Q: What does DD-RSH-CAM give for a Re_Ti center in rutile (O2Ti) (remark: this charge state isn't settled)?
A: The nearest-neighbour Re–O distance, charge state 0 is 2.00 Å and the Re dopant offset from the lattice site at q = 0 is 0.00 Å.